DFT results

formula & symmetry & theory & remark & result & expt. \\
\hline
Hf2VC3 & P2_1/m & rSCAN & doubtful: it includes the strain energy of another functional's geometry & ΔE vs. P2/m order -33.17 meV/atom & - \\
ordered SrHf0.5Zr0.5O3 & Pmna & HSE06@PBE & - & calculated band gap E_g 5.64 eV & - \\
4H-ZnS & - & DFT (LDA) & - & effective mass of electrons 0.17 m_e & ZnS (phase not stated): electron mass = 0.28 m_e (at Γ) \\
ZnGeO3 & R32 & DFT (PBEsol) & - & mean atomic volume 9.9 Å³/atom & - \\